{"formula": "reduced-density amorphous InGaZnO4 (ρ = 5.53 g cm⁻³)", "case": "O atom (bonded to 2 In, 1 Ga and 1 Zn; 3.01 Å from the defect) at interstitial H (charge +1; as a hydroxyl; nearest metals Zn at 2.4 Å, Ga at 2.6 Å, Ga at 2.6 Å, In at 3.1 Å and Zn at 3.2 Å)", "xc": "LAK on r²SCAN geometries", "remark": "such values missed their lab check; a learned potential made the glass", "quadrupole coupling C_Q of ¹⁷O [MHz]": 2.82}